formula & symmetry & system & method & strain energy [meV per atom] & direction-averaged in-plane stress σ_ip (positive for tension) [GPa] \\
\hline
ordered MoS₀.₂₅Se₁.₇₅ & P3m1 & (0001) biaxial strain, ε = +1.6% & SevenNet-l3i5+D3(BJ) (machine-learned potential) & 6.298 & 3.133 \\